{"compound": "bare Pt(111)", "system": "ordered monolayer of the alkyne C6H10 (R-C≡CH → RCC* + ½ H2, R = butyl), 3.75 molecules per nm², 1 per cell", "method": "optB88-vdW on rev-vdW-DF2 geometries", "remark": "this kind of calculation missed its lab check; such changes were mostly too negative; noisy by about 0.05 eV", "overlayer-induced change in work function ΔW [eV]": -2.30}
{"compound": "clean RuAl(110)", "system": "ordered monolayer of the carboxylic acid C11H5F17O2 (R-COOH → RCOO* + ½ H2, R = 1H,1H,2H,2H-perfluorodecyl), coverage 2.66 molecules nm⁻², 1 per surface cell", "method": "r2SCAN+rVV10 on rev-vdW-DF2 geometries", "remark": "this kind of calculation missed its lab check; r2SCAN+rVV10's magnetism here may be an artefact; such changes were mostly too negative", "overlayer-induced change in work function ΔW [eV]": -0.51}
{"compound": "bare α-Al2O3(0001)", "system": "ordered monolayer of the phosphonic acid C7H9O3P (R-PO(OH)2 → RPO3H* + H*, R = benzyl, H* on a surface anion), 3.41 molecules per nm², 2 per cell", "method": "BEEF-vdW on rev-vdW-DF2 geometries", "remark": "this kind of calculation missed its lab check; such changes were mostly too negative; protons moved, so the layer isn't quite the equation's product; includes a rearrangement of the surface", "change in work function after coating, taken as the vacuum-level step with band bending neglected [eV]": -0.16}
{"compound": "clean GaN(10-10)", "system": "ordered monolayer of the phosphonic acid C6H7O3P (R-PO(OH)2 → RPO3H* + H*, R = phenyl, H* on a surface anion), coverage 2.43 molecules nm⁻², 2 per surface cell", "method": "rev-vdW-DF2", "remark": "this kind of calculation missed its lab check; such changes were mostly too negative; protons moved, so the layer isn't quite the equation's product", "change in work function after coating, taken as the vacuum-level step with band bending neglected [eV]": 0.46}
{"compound": "pristine (111) facet of Ir", "system": "ordered monolayer of the carboxylic acid C12H24O2 (R-COOH → RCOO* + ½ H2, R = undecyl), coverage 5.24 molecules nm⁻², 1 per surface cell", "method": "optB88-vdW on rev-vdW-DF2 geometries", "remark": "this kind of calculation missed its lab check; such changes were mostly too negative; noisy by about 0.05 eV", "overlayer-induced change in work function ΔW [eV]": -2.25}
{"compound": "pristine (111) facet of Pd", "system": "ordered monolayer of the phosphonic acid C10H6F17O3P (R-PO(OH)2 → RPO3H* + ½ H2, R = 1H,1H,2H,2H-perfluorodecyl), coverage 2.54 molecules nm⁻², 1 per surface cell", "method": "r2SCAN+rVV10 on rev-vdW-DF2 geometries", "remark": "this kind of calculation missed its lab check; r2SCAN+rVV10's magnetism here may be an artefact; such changes were mostly too negative; without spin, though the layer may be magnetic", "overlayer-induced change in work function ΔW [eV]": 0.54}
{"compound": "bare (101) surface of anatase TiO2", "system": "ordered monolayer of the phosphonic acid C12H24F3O3P (R-PO(OH)2 → RPO3H* + H*, R = 12,12,12-trifluorododecyl, H* on a surface anion), coverage 3.88 molecules nm⁻², 3 per surface cell", "method": "optB88-vdW on rev-vdW-DF2 geometries", "remark": "this kind of calculation missed its lab check; such changes were mostly too negative; protons moved, so the layer isn't quite the equation's product", "change in work function after coating, taken as the vacuum-level step with band bending neglected [eV]": -0.43}
{"compound": "H-terminated Si(111) (one H per surface Si atom)", "system": "ordered monolayer of the alkene C13H24 (Si-H* + R-CH=CH2 → Si-CH2CH2R*, R = undec-10-enyl), coverage 5.21 molecules nm⁻², 2 per surface cell", "method": "BEEF-vdW on rev-vdW-DF2 geometries", "remark": "this kind of calculation missed its lab check; such changes were mostly too negative", "change in work function after coating, taken as the vacuum-level step with band bending neglected [eV]": -0.57}
{"compound": "clean MgO(100)", "system": "ordered monolayer of the amine C12H27N (R-NH2 → RNH2*, R = dodecyl), coverage 3.79 molecules nm⁻², 1 per surface cell", "method": "rev-vdW-DF2", "remark": "this kind of calculation missed its lab check; such changes were mostly too negative", "change in work function after coating, taken as the vacuum-level step with band bending neglected [eV]": -1.32}
{"compound": "pristine (111) facet of Ni", "system": "ordered monolayer of the phosphonic acid C12H27O3P (R-PO(OH)2 → RPO3* + H2, R = dodecyl), coverage 4.81 molecules nm⁻², 1 per surface cell", "method": "r2SCAN+rVV10 on rev-vdW-DF2 geometries", "remark": "this kind of calculation missed its lab check; such changes were mostly too negative", "overlayer-induced change in work function ΔW [eV]": -0.96}
{"compound": "(001) face of bare monoclinic ZrO2", "system": "ordered monolayer of the phosphonic acid C8H19O3P (R-PO(OH)2 → RPO3H* + H*, R = octyl, H* on a surface anion), coverage 2.48 molecules nm⁻², 2 per surface cell", "method": "BEEF-vdW on rev-vdW-DF2 geometries", "remark": "this kind of calculation missed its lab check; such changes were mostly too negative; the surface may rebuild to a lower form; protons moved, so the layer isn't quite the equation's product; includes a rearrangement of the surface", "change in work function after coating, taken as the vacuum-level step with band bending neglected [eV]": -1.63}
{"compound": "pristine (110) facet of Ta", "system": "ordered monolayer of the phosphonic acid C18H39O3P (R-PO(OH)2 → RPO3* + H2, R = octadecyl), coverage 5.21 molecules nm⁻², 2 per surface cell", "method": "r2SCAN+rVV10 on rev-vdW-DF2 geometries", "remark": "this kind of calculation missed its lab check; such changes were mostly too negative", "overlayer-induced change in work function ΔW [eV]": -3.16}
{"compound": "pristine (111) facet of Al", "system": "ordered monolayer of the thiol C4H10S (R-SH → RS* + ½ H2, R = butyl), coverage 3.63 molecules nm⁻², 1 per surface cell", "method": "rev-vdW-DF2", "remark": "this kind of calculation missed its lab check; such changes were mostly too negative; a thicker slab binds a little more weakly", "overlayer-induced change in work function ΔW [eV]": -0.85}